Calculated properties

Q: What does GGA-PBEsol give for wurtzite ZnO with Ca on 25% of the cation sites ((0001) film at +3% biaxial strain, one quasi-random Zn36Ca12O48 cell) (remark: not checked against measurements)?
A: The thickness-extensional coupling factor squared, k_t² is 24.5 %.